Computed values

Task: estimate the DFT-PBEsol result for the band of the bend of OH bonded to Si (one mode per cell) at the reacting site after the step O-H* + O-SiMe2(NMe2)* → (O)2SiMe2* + HNMe2 (earlier: SiMe2(NMe2)2 binds at O-H and loses NMe2 as HNMe2) on OH-terminated amorphous SiO2 (4.1 OH nm⁻²) (computational cell 1.5 nm² in area) (remark: not checked against measurements; one small patch, and a learned potential made the glass; the product may have lower forms).
Answer: integrated IR absorption intensity per cell, polarised along the surface normal 63 km/mol

Q: What does rev-vdW-DF2 give for Ir(acac)3 adsorbed on Ir(111) precovered with 3.1 C2H5 per nm² (1.61 nm² cell, acac: acetylacetonate) (remark: this method missed its lab check on clean surfaces)?
A: The adsorption energy, with more negative values meaning stronger binding is -1.31 eV and the adsorption energy difference from the bare surface (positive if weaker) is 0.91 eV.

Q: What does LAK on r2SCAN geometries give for an O atom (bonded to 3 Ga; 3.00 Å from the defect) at an O vacancy (charge +2; the missing O was bonded to 4 Ga; nearest metals Ga at 2.1 Å, Ga at 2.1 Å, Ga at 2.3 Å, Ga at 2.4 Å and Ga at 3.1 Å) in Ga2O3 in the amorphous state (remark: such values missed their lab check; a learned potential made the glass)?
A: The ¹⁷O QCC (C_Q) is 5.40 MHz.

Task: estimate the DFT-PBEsol result for the rock-salt phase of Al0.75Sc0.25N containing 4.17 at.% Hf (cation basis) and 4.17 at.% C (anion basis) (fully relaxed, single Al34Sc12Hf2C2N46 SQS) (remark: not checked against measurements).
Answer: cell parameter a 4.207 angstrom

Q: What does DFT-r2SCAN give for an O atom (bonded to 1 In and 2 Ga; 3.03 Å from the defect) at an O vacancy (charge +2; the missing O was bonded to 2 In and 1 Ga; nearest metals Ga at 2.0 Å, In at 2.3 Å, In at 2.6 Å, Ga at 2.9 Å and Ga at 3.7 Å) in amorphous In-Ga oxide (In:Ga = 2:1) (remark: not checked against measurements; a learned potential made the glass; without the cell's charged background, about 0.2 eV higher per unit of positive charge; with the core hole its sign may differ)?
A: The initial-state chemical shift of the O 1s binding energy from its mean in the defect-free film is 0.54 eV and the change in the atom's initial-state O 1s binding energy on introducing the defect is 0.13 eV.

Q: What does HSE06 ΔSCF on r2SCAN geometries give for In on Ge's site next to Si on Ge's site in diamond-cubic Ge in Fd-3m (at the measured lattice, charge -1, atom: Si with 3 Ge at 2.39 Å and 1 In at 2.52 Å, part of the defect) (remark: such values missed their lab check; one k-point can split like atoms by about 0.3 eV; the frozen core may make Si's shifts 10 to 20% too large)?
A: The Si 2p core-level shift with respect to Si_Ge in the 0 charge state is -0.70 eV.

Task: estimate the DFT-HSE06 result for interstitial H in Bi3SbTe6 in R-3m (an ordered alloy, with the pure elements as reservoirs) (remark: a lower state may be missing; not checked against measurements).
Answer: defect formation energy E^f for a mid-gap Fermi level 0.81 eV, stable charge state q at midgap EF 1 e, formation energy at the VBM for charge state +1 0.45 eV and formation energy at the VBM for charge state -1 1.41 eV

Task: estimate the r2SCAN+rVV10 result for initially bare α-MoO3(010), after adsorbing 7.0 HCl per nm² (1.29 nm² cell) (remark: a rebuilt layer, which a real surface needn't reach; the slab may be too thin).
Answer: Q_Bader (mean, before modification) of surface O that ends up bonded to 3 added H -0.70 e and mean QTAIM (Bader) atomic charge of surface O in the modified surface, 3 added H attached -1.23 e

Task: estimate the r2SCAN-D4//ωB97X-D3(BJ) result for the gas-phase dissociative electron attachment e⁻ + SbCl2(OiPr) → SbCl(OiPr) + Cl⁻ (remark: not checked against measurements).
Answer: thermochemical threshold at 0 K 0.01 eV

Q: What does rev-vdW-DF2 give for interstitial nitrogen just below the aluminum-terminated (100) surface of NiAl (4.5 N/nm² adlayer (3 per cell), weakest-bound atom placed in its most stable position 2.15 to 4.3 Å beneath the surface, all others adsorbed)?
A: The maximum host-atom displacement induced by all N atoms in the cell is 0.45 angstrom and the substrate distortion energy E_dist per cell from all nitrogen atoms combined is 1.33 eV.

Q: What does DFT-r2SCAN give for an O atom (bonded to 4 Zn; 2.68 Å from the defect) at an O vacancy holding one H (charge -1; as H on metal; the missing O was bonded to 1 Ga and 3 Zn; nearest metals Zn at 1.3 Å, Ga at 1.7 Å, Zn at 2.0 Å, Zn at 2.1 Å and Zn at 3.2 Å) in amorphous Ga-Zn mixed oxide with a molar Ga-to-Zn ratio of 1:2 (remark: such values missed their lab check; a learned potential made the glass; it may ionize in a larger cell; metals trap two of the electrons, and in HSE06 such forms are almost never as stable as charge +1)?
A: The ¹⁷O QCC (C_Q) is 3.26 MHz and the EFG asymmetry parameter η is 0.69.

Q: What does DFT-r2SCAN give for a Ga atom (bonded to 4 O; 3.13 Å from the defect) at an O vacancy (charge 0; the missing O was bonded to 3 Ga; nearest metals Ga at 1.6 Å, Ga at 1.7 Å, Ga at 2.3 Å, Ga at 2.9 Å and Ga at 3.1 Å) in amorphous In-Ga mixed oxide with a molar In-to-Ga ratio of 1:2 (remark: not checked against measurements; a learned potential made the glass; with the core hole its sign may differ)?
A: The initial-state chemical shift of the Ga 1s binding energy from its mean in the defect-free film is 0.08 eV and the change in the atom's initial-state Ga 1s binding energy on introducing the defect is -0.02 eV.

Task: estimate the TASK on r2SCAN geometries result for MgZnO2 (Pmc21) with 6.25% of the Zn sites occupied by Si (1.3×10²¹ cm⁻³) (ordered alloy supercell, periodic charge-neutral doping, pristine r2SCAN lattice constants, SOC not included) (remark: not checked against measurements).
Answer: VBM shift upon doping, with host-core alignment -0.011 eV, Bloch character retained by the valence band edge 84 %, Si-projected weight of the valence-band edge 0.0 %, CBM energy of the doped crystal relative to the pristine CBM, after alignment at the host cores -0.248 eV, remaining spectral weight at the bottom of the conduction band 98 % and Si character of the CBM 1.2 %

Q: What does r2SCAN+rVV10 give for cluster of 5 Sn atoms on freestanding single-layer MoS2 with one S vacancy per 16 top-layer S sites (minimum-energy configuration found, non-reacted with the surface) (remark: this method missed its lab check; each separated part has a vacancy of its own)?
A: The island binding energy per atom with respect to well-separated adatoms (> 0 if bound) is -0.35 eV and the reaction energy for dissociation into adsorbed fragments of 3 and 2 atoms is 0.49 eV.

Task: estimate the DFT-PBEsol result for Sc/V co-substituted Pca2₁ Hf0.5Zr0.5O2 (Sc on 9.38% of cation sites, V on 9.38% of cation sites) (fully relaxed, single Hf13Zr13Sc3V3O64 SQS) (remark: not checked against measurements; uncertain, as one strain is very soft).
Answer: Hill average of the bulk modulus, KH 152 GPa and modulus of rigidity (Hill average) 60 GPa

Q: What does LAK on r2SCAN geometries give for an O atom (bonded to 1 In and 2 Ga; 3.52 Å from the defect) at an O vacancy with one H 4.3 Å away (charge +1; as H on metal; the missing O was bonded to 2 In and 1 Ga; the metals nearest to the vacant site are Ga at 1.9 Å, In at 2.4 Å, In at 2.9 Å, Zn at 3.3 Å and Zn at 4.0 Å) in low-density amorphous structure of InGaZnO4 at 4.75 grams per cubic centimetre (remark: such values missed their lab check; a learned potential made the glass)?
A: The ¹⁷O QCC (C_Q) is 4.74 MHz.

Task: estimate the DFT-PBEsol result for sphalerite-structure AlN:(Ga,Lu) with 8.33 at.% Ga and 8.33 at.% Lu relative to all cations (fully relaxed, single Al40Ga4Lu4N48 SQS) (remark: not checked against measurements).
Answer: ΔE relative to wurtzite 47.7 meV per formula unit

Q: What does DFT-r2SCAN give for an O atom (bonded to 2 In and 1 Ga; 2.67 Å from the defect) at an O vacancy (charge +2; the missing O was bonded to 4 In; nearest metals In at 2.2 Å, In at 2.4 Å, In at 2.6 Å, Ga at 2.7 Å and In at 2.8 Å) in amorphous In-Ga-Zn oxide (In:Ga:Zn = 2:3:1) (remark: such values missed their lab check; a learned potential made the glass)?
A: The ¹⁷O QCC (C_Q) is 5.56 MHz and the EFG asymmetry parameter η is 0.53.

Q: What does harmonic transition-state theory on rev-vdW-DF2 give for the reaction Ti(N(CH3)2)2Cl2* → Ti(N(CH3)2)Cl2* + N(CH3)2* on Al-terminated γ-TiAl(110) precovered with 5.8 C2H5 per nm² (slab area 1.37 × 10⁻¹⁴ cm² per cell) (remark: this method missed its lab check on clean surfaces' barriers; the surface itself rearranges; the layer rearranges into a higher form than its reference, and a lower one may exist; may include a further rebuilding of the surface; only an estimate, as no saddle converged; may be too fast, as any rise to the separated fragments isn't counted)?
A: The log10 of the forward rate coefficient in s⁻¹ at 200 °C is -23.4, the log10 of the forward rate coefficient in s⁻¹ at 300 °C is -17.5, the log10 of the forward rate coefficient in s⁻¹ at 400 °C is -13.2 and the base-10 logarithm of the reaction probability per incident gas molecule at 300 °C, if not blocked by the layer is -30.5.

Q: What does r2SCAN + T-matrix give for substitutional Sb on the Mg site (SbMg) in MgO (q = +3) (remark: not checked against measurements; the defect's scattering is probably a little low; a charged defect's resonance can depend on the cell's size)?
A: The lowest phonon scattering resonance frequency (sharp or broad) from phase-shift analysis is 5.1 THz.

Task: estimate the rev-vdW-DF2 result for CH3 adsorbed on Al-terminated θ-CuAl2(001) precovered with 3.8 (Cp) per nm² (slab area 1.83 × 10⁻¹⁴ cm² per cell) (remark: this method missed its lab check on clean surfaces; the surface itself rearranges; the search may have missed a lower arrangement of the layer; the clean surface's cell may differ in width).
Answer: adsorption energy difference from the bare surface (positive if weaker) 0.56 eV

Q: What does LAK on r2SCAN+rVV10 geometries give for HfS2 (P-3m1) with V on 2.08% of the Hf sites (3.1×10²⁰ cm⁻³) (bulk layered crystal, periodic array of neutral dopants, at the undoped r2SCAN+rVV10 lattice, no spin-orbit coupling) (remark: not checked against measurements)?
A: The calculated mean height above the valence band edge of the minority-spin impurity band in the forbidden gap is 1.40 eV, the calculated low-energy edge of the spin-minority impurity band (IB) in the forbidden gap, measured from the VB top is 1.35 eV, the calculated energy above Ev of the top of the minority-spin impurity band in the band gap is 1.45 eV, the filling fraction of the minority-spin dopant-induced band in the bandgap is 0.0 %, the in-gap IB weight on V (minority spin, ↓) is 77 % and the weight of the minority-spin in-gap impurity band on the neighbors of V is 9 %.

Task: estimate the DFT-r2SCAN result for an O atom (bonded to 2 In and 1 Ga; to 3 In and 1 Ga without the defect; 3.83 Å from the defect) at an O vacancy holding one H (charge -1; as H on metal; the missing O was bonded to 2 In and 2 Ga; nearest metals Ga at 1.6 Å, Ga at 1.7 Å, In at 2.5 Å, In at 2.9 Å and In at 3.5 Å) in amorphous In-Ga-Zn oxide (In:Ga:Zn = 3:2:1) (remark: such values missed their lab check; a learned potential made the glass; metals trap two of the electrons, and in HSE06 such forms are almost never as stable as charge +1; includes a lasting rearrangement of the glass).
Answer: ¹⁷O QCC (C_Q) 5.14 MHz and EFG asymmetry parameter η 0.22

Task: estimate the DFT-r2SCAN result for a H–H defect pair (H_i–H_i) in ZnTe (charge 0, nearly D2d symmetry, local vibrational mode: the 2nd highest of 4, mainly a rattling of the whole H2 molecule, 2-fold degenerate).
Answer: harmonic vibrational frequency 570 cm-1, vibrational wavenumber in the harmonic approximation using a cell with 64 sites and a single k point 575 cm-1 and harmonic vibrational frequency of the doubly deuterated defect (both H → D) 405 cm-1